{"compound": "triclinic AlPS2Se2", "space_group": "P1", "method": "PET-OMat-S (machine-learned potential)", "volume [Å³ per atom]": 25.9}